Calculated properties

Compound & Symmetry & Case & Functional & Remark & Result \\
\hline
the gas-phase protolysis TiCl4 + CH3CH2OH → Ti(CH3CH2O)Cl3 + HCl & - & - & transition-state theory with Eckart tunneling on CCSD(T)//ωB97X-D3(BJ) & the same calculation in ωB97M-V missed its lab check on rates; its basis overbinds saddles with such heavy atoms, so the barrier is probably too low & log10 of the bimolecular rate constant in cm³/(molecule·s) at 100 °C (high-pressure limit) -16.7; log10 of the bimolecular rate constant in cm³/(molecule·s) at 200 °C (high-pressure limit) -16.2; log10 of the bimolecular rate constant in cm³/(molecule·s) at 300 °C (high-pressure limit) -15.9; log10 of the bimolecular rate constant in cm³/(molecule·s) at 400 °C (high-pressure limit) -15.6 \\
PtAl$_{2}$ & Fm$\bar{3}$m, no. 225 & Ge solute, rich limits from the elemental reference phases or the onset of spontaneous vacancy formation, neglecting secondary compound phases & optB86b-vdW on r2SCAN geometries & the same calculation in r2SCAN missed its lab check & activation energy for Al-vacancy-mediated diffusion at equilibrium under Pt-rich conditions, referenced to the most stable site 1.96 eV; Q (V_Al mechanism, equilibrium, Al-rich, from the most stable site) 4.74 eV \\